{"compound": "clean silicon (001) 2×1 surface under an equibiaxial in-plane strain of +3.0%", "system": "reaction BH3(g) → BH2* + H* (dissociative adsorption) at the two atoms of one dimer (bare Si and bare Si), 2.51 nm² cell", "method": "HSE06-D3(BJ)//r²SCAN+rVV10", "remark": "not checked against measurements", "E_ads of the unreacted molecule (negative = bound) [eV]": -2.21, "reaction energy with the separated reactants as the zero of energy, to the product [eV]": -2.14}
{"compound": "hydroxylated α-cristobalite SiO2(101) (single silanols, 4.9 OH/nm²)", "system": "reaction O-H* + AlMe2(OiPr) → O-AlMe2* + iPrOH (first ligand exchange), 1.63 nm² cell", "method": "HSE06-D3(BJ)//r²SCAN+rVV10 with a ωB97M-V cluster correction", "remark": "not checked against measurements", "binding energy of the reactant to the surface (negative if bound) [eV]": -1.62, "reaction energy from separated reactants to separated products [eV]": -0.87, "relative energy of the adsorbed product state before desorption (separated reactants = 0) [eV]": -2.20, "desorption energy of the gas-phase product [eV]": 1.33}
{"compound": "hydrogen-terminated Si(001)-2×1 surface", "system": "reaction SiHCl(g) + H* → SiH2Cl* (insertion in a surface bond) at a surface Ge atom next to Si, 2.36 nm² cell", "method": "RPBE//r²SCAN+rVV10", "remark": "not checked against measurements", "E_ads of the unreacted molecule (negative = bound) [eV]": -0.18, "reaction energy with the separated reactants as the zero of energy, to the product [eV]": -1.92}